- rocksalt PbS, arsenic in an interstitial position (As_i): r2SCAN+rVV10 (remark: the guest may have taken a host atom's site) nearest-neighbour As–S distance, charge state +3 2.23 Å